Within AFQMC, Ba2HFCl2 (P-4m2) is found to have a cohesive energy of 4.376 eV/atom.

Within AFQMC, Al2SiSe (I-42d) is found to have a cohesive energy of 4.016 eV/atom.

Within AFQMC, Na2SeO4 (I-42m) is found to have a cohesive energy of 3.758 eV/atom.

RbNa2F3 (Immm) was studied in AFQMC, where its cohesive energy equals 3.831 eV/atom.

RbAlS2 (Ama2) was studied in AFQMC, where its cohesive energy equals 4.104 eV/atom.

Ba3SrH6Br2 (Cm) was studied in AFQMC, where its cohesive energy equals 3.141 eV/atom.

KNaPH (P3m1) was studied in AFQMC, where its cohesive energy equals 2.358 eV/atom.

As measured, SrO (Fm-3m) has a cohesive energy of 239.8 kcal/mol (rock salt). Within AFQMC, rock-salt SrO (Fm-3m) is found to have a cohesive energy of 5.210 eV/atom.

Within AFQMC, Al2STe2 (Imm2) is found to have a cohesive energy of 3.771 eV/atom.

As measured, BeTe (F-43m) has a cohesive energy of 661 kJ/mol (heats of formation). BeTe (F-43m) was studied in AFQMC, where its cohesive energy equals 3.490 eV/atom.

KAlS2 (I-42d) was studied in AFQMC, where its cohesive energy equals 4.143 eV/atom.

Within AFQMC, CuSiAsS (R3m) is found to have a cohesive energy of 3.985 eV/atom.

Ba2SeS2 (C2/m) was studied in AFQMC, where its cohesive energy equals 4.348 eV/atom.

ordered Ba0.5Ca0.5Se (R-3m) was studied in AFQMC, where its cohesive energy equals 4.538 eV/atom.

Within AFQMC, Ca3BeN2O (P4/mmm) is found to have a cohesive energy of 4.739 eV/atom.

Within AFQMC, LiBiS2 (R-3m) is found to have a cohesive energy of 3.261 eV/atom.

Within AFQMC, PCl2Br (P1) is found to have a cohesive energy of 2.537 eV/atom.

delafossite AgInO2 (R-3m) was studied in AFQMC, where its cohesive energy equals 3.996 eV/atom.

CaO2 (C2/c) was studied in AFQMC, where its cohesive energy equals 4.591 eV/atom.

Within AFQMC, Al2Se2ClBr (Cm) is found to have a cohesive energy of 3.793 eV/atom.

Mg2ZnO3 (C2/c) was studied in AFQMC, where its cohesive energy equals 4.688 eV/atom.

SiH3Br (Pmn21) was studied in AFQMC, where its cohesive energy equals 2.894 eV/atom.

Within AFQMC, AgAlO2 (I-42d) is found to have a cohesive energy of 5.117 eV/atom.

NaGaGeO4 (I-4) was studied in AFQMC, where its cohesive energy equals 4.742 eV/atom.